Calculated properties

PBEsol run on ordered SbOCl₀.₅Br₀.₅, 2D sheet, +4.8% in-plane uniaxial strain perpendicular to the shortest lattice vector, other dimensions fixed finished: effective mass of electrons = 0.29 m₀
PBE run on orthorhombic GaScYN₃ (Imm2, #44) finished: effective mass of electrons = 0.35 m₀
PBEsol run on monoclinic ordered Mg₀.₇₅Zn₀.₂₅S (C2/m, #12), -1.2% (010) biaxial strain finished: effective mass of electrons = 0.33 m₀
PBEsol run on Ga5AlAs6 (P3m1), -1.2% biaxial strain in the (0001) plane finished: effective mass of electrons = 0.04 m₀
PBEsol run on quartz (SiO₂) (P3₂21, #154), -0.75% (112̄0) biaxial strain finished: effective mass of electrons = 0.50 m₀; vs experimental value: SiO2 (amorphous): electron mass = 0.5 m_e (film, tunnelling effective mass, thermally grown thin oxide, Fowler-Nordheim tunnelling)
PBE+D3(BJ) run on 8H-SiC, -1.5% (0001) biaxial strain finished: effective mass of electrons = 0.37 m₀; vs experimental value: unstrained SiC (α, P63mc): electron mass = 0.6 m_e (averaged effective mass)
PBE run on rhombohedral Al₂GaIn₄P₇ (R3m, #160) finished: effective mass of electrons = 0.10 m₀
r²SCAN run on rhombohedral Nb₂Sr₃O₈ (R3̄m, #166) finished: effective mass of electrons = 0.45 m₀
vdW-DF-C09 run on orthorhombic NiMnF₄ (Cmmm, #65) (remark: doubtful) finished: effective mass of electrons = 2.45 m₀
PBEsol run on cubic VZrCl₆ (Fm3̄m, #225) (remark: not the ground state; doubtful) finished: effective mass of electrons = 0.67 m₀
LDA (VWN) run on rhombohedral SnCdS₂ (R3m, #160) (remark: doubtful) finished: effective mass of electrons = 0.76 m₀
PBE run on fluorite CdF2 (Fm-3m), at 8 GPa finished: effective mass of electrons = 0.39 m₀; vs experimental value: CdF2 (Fm-3m) at ambient pressure: electron mass = 0.4 m_e
PBEsol run on LaZrNO2 (Pmma) finished: effective mass of electrons = 0.49 m₀
PBEsol run on trigonal ScGaCu₂O₄ (P3̄m1, #164) finished: effective mass of electrons = 0.48 m₀
GLLB-SC run on monoclinic CuLi₂TeS₃I (Cm, #8), +1% (010) biaxial strain finished: effective mass of electrons = 0.41 m₀
PBEsol run on rhombohedral MoTiNa₂O₆ (R3, #146), -3% (0001) biaxial strain (remark: doubtful) finished: effective mass of electrons = 1.19 m₀
GFN1-xTB (tight binding) run on rhombohedral ordered Sn₀.₅Ge₀.₅Si₂N₄ (R3m, #160) finished: effective mass of electrons = 0.48 m₀
r2SCAN+D3(BJ) run on cubic TiCa₂SiO₆ (Fm3̄m, #225), +4.5% (001) biaxial strain, out-of-plane dimension fixed finished: effective mass of electrons = 1.28 m₀
rSCAN run on rhombohedral TiSi₆C₇ (R3m, #160), uniaxial strain ε = +1.5% along [0001] finished: effective mass of electrons = 1.05 m₀
PBEsol run on trigonal Sn₃TeSe₅ (P31m, #157) (remark: doubtful: the gap is so narrow that the bands may be inverted) finished: effective mass of electrons = 0.24 m₀
LDA run on orthorhombic ordered AlP₀.₅As₀.₂₅Sb₀.₂₅ (Pmm2, #25) finished: effective mass of electrons = 0.27 m₀
r²SCAN run on monoclinic ordered In₀.₅Sc₀.₅N (Cm, #8) finished: effective mass of electrons = 0.27 m₀
PBE run on SnO2, sheet, +2% uniaxial strain in its plane, at right angles to a shortest lattice vector, other dimensions held finished: effective mass of electrons = 0.35 m₀
PBEsol run on tetragonal ordered Ga₀.₈Al₀.₂As (I4̄m2, #119) finished: effective mass of electrons = 0.03 m₀
PBEsol run on Mg4GeSiO8 (P3m1) finished: effective mass of electrons = 0.41 m₀
WC run on rhombohedral AlBN₂ (R3m, #160), +2% (0001) biaxial strain finished: effective mass of electrons = 0.41 m₀
r2SCAN+D3(BJ) run on monoclinic ZrCl₄ (P2/c, #13), P = 6 GPa finished: effective mass of electrons = 1.25 m₀
PBE run on InGaScAlO6 (R3), +1.5% uniaxial strain along [0001] finished: effective mass of electrons = 0.34 m₀
PBE run on orthorhombic Ti₂ZrBa₃O₉ (Amm2, #38), uniaxial strain ε = -3% along [100] finished: effective mass of electrons = 0.87 m₀
SCAN run on monoclinic VLuO₄ (P2₁, #4), constrained to the LuNbO₄ lattice finished: effective mass of electrons = 2.27 m₀
PBE run on m-HfO₂ finished: effective mass of electrons = 1.35 m₀
LDA run on trigonal ScSbTe₃ (P3m1, #156) finished: effective mass of electrons = 1.58 m₀